Computed values

Zn2SeTe (space group P-4m2)
functional: GW (G0W0 from PBEsol)
calculated band gap: 1.78 eV
observed: ZnSe0.5Te0.5 (alloy, F-43m): band gap = 2.12 eV

BiNi3SbSn2 (space group Pm, monoclinic), (2,2) superlattice
functional: PET-OMat-S (machine-learned potential)
bulk modulus: 90 GPa